Calculated properties

NaNbO3/Na0.5K0.5TaO3 heterojunction, coherently strained to (001)-oriented NdGaO3 | a dielectric-dependent hybrid + spin-orbit coupling | valence band discontinuity ΔEv (positive if higher in the first layer): 0.0789 eV | calculated bandgap of the first layer: 3.54 eV | calculated bandgap of the second layer: 4.08 eV
Y0.5Bi0.5ScO3/Sr0.5Pb0.5Sn0.5Ti0.5O3 on K0.5Ag0.5NbO3(001) | a dielectric-dependent hybrid + spin-orbit coupling | valence band discontinuity ΔEv (positive if higher in the first layer): 0.511 eV | calculated bandgap of the first layer: 4.19 eV | calculated bandgap of the second layer: 3.84 eV
β-In0.25Ga1.75O3/β-Al0.25In0.25Ga1.5O3 on β-In0.25Ga1.75O3(001) | a dielectric-dependent hybrid + spin-orbit coupling (remark: this method failed a lab check: barrier for holes) | valence band discontinuity ΔEv (positive if higher in the first layer): -0.0369 eV
Ge/Cd0.5Zn0.5S heterojunction, coherently strained to (110)-oriented GaAs | HSE06 + spin-orbit coupling | valence band discontinuity ΔEv (positive if higher in the first layer): 2.03 eV | calculated bandgap of the first layer: 0.711 eV | calculated bandgap of the second layer: 2.54 eV
Sn0.125Si0.875/Si heterojunction, coherently strained to (001)-oriented Sn0.125Si0.875 | HSE06 + spin-orbit coupling | valence band discontinuity ΔEv (positive if higher in the first layer): 0.162 eV | calculated bandgap of the first layer: 0.829 eV | calculated bandgap of the second layer: 0.708 eV
In0.75Al0.25As0.3125P0.125Sb0.5625/Cd0.75Mg0.25Te on MgSe0.1875Te0.8125(110) | HSE06 + spin-orbit coupling | valence band discontinuity ΔEv (positive if higher in the first layer): 0.546 eV | calculated bandgap of the first layer: 0.211 eV | calculated bandgap of the second layer: 1.63 eV
β-Al0.75Ga1.25O3/β-Al0.75In0.25GaO3 on β-AlGaO3(−201) | a dielectric-dependent hybrid + spin-orbit coupling (remark: this method failed a lab check: barrier for holes) | valence band discontinuity ΔEv (positive if higher in the first layer): -0.232 eV
BaSn0.25Ti0.75O3/BaTiO3 on BaSn0.25Ti0.75O3(001) | a dielectric-dependent hybrid + spin-orbit coupling | valence band discontinuity ΔEv (positive if higher in the first layer): -0.318 eV | calculated bandgap of the first layer: 3.47 eV | calculated bandgap of the second layer: 3.14 eV
In0.0625Al0.1875Ga0.75N/GaN heterojunction, coherently strained to (0001)-oriented GaN | HSE06 + spin-orbit coupling (remark: this method failed a lab check: barrier for holes) | valence band discontinuity ΔEv (positive if higher in the first layer): -0.0514 eV
In0.1875Al0.1875Ga0.625N/Ga0.6875In0.3125N heterojunction, coherently strained to (0001)-oriented ZnO | HSE06 + spin-orbit coupling (remark: this method failed a lab check: barrier for holes) | valence band discontinuity ΔEv (positive if higher in the first layer): -0.334 eV
SrTi0.5Hf0.5O3/BiScO3 heterojunction, coherently strained to (001)-oriented SrTi0.5Hf0.5O3 | a dielectric-dependent hybrid + spin-orbit coupling | valence band discontinuity ΔEv (positive if higher in the first layer): -1.03 eV | calculated bandgap of the first layer: 4.73 eV | calculated bandgap of the second layer: 3.52 eV
SrZrO3/LaScO3 heterojunction, coherently strained to (001)-oriented KNbO3 | a dielectric-dependent hybrid + spin-orbit coupling | valence band discontinuity ΔEv (positive if higher in the first layer): -0.562 eV | calculated bandgap of the first layer: 5.90 eV | calculated bandgap of the second layer: 6.20 eV
Ga0.8125Al0.1875N/Ga0.5Al0.5N heterojunction, coherently strained to (0001)-oriented Ga0.8125Al0.1875N | HSE06 + spin-orbit coupling (remark: this method failed a lab check: barrier for holes) | valence band discontinuity ΔEv (positive if higher in the first layer): 0.238 eV
AlN/GaN heterojunction, coherently strained to (0001)-oriented Al0.35Ga0.65N | HSE06 + spin-orbit coupling (remark: this method failed a lab check: barrier for holes) | valence band discontinuity ΔEv (positive if higher in the first layer): -0.626 eV [experiment: the interface of GaN with AlN: valence band offset = 0.8 eV (in size, along [0001])]
Hg0.0625Zn0.6875Cd0.25Se/Ga0.0625Al0.9375As heterojunction, coherently strained to (110)-oriented Ga0.0625Al0.9375As | HSE06 + spin-orbit coupling | valence band discontinuity ΔEv (positive if higher in the first layer): -0.307 eV | calculated bandgap of the first layer: 1.76 eV | calculated bandgap of the second layer: 1.99 eV
BiGaO3/KTaO3 heterojunction, coherently strained to (001)-oriented SrTiO3 | a dielectric-dependent hybrid + spin-orbit coupling | valence band discontinuity ΔEv (positive if higher in the first layer): 0.939 eV | calculated bandgap of the first layer: 3.19 eV | calculated bandgap of the second layer: 3.85 eV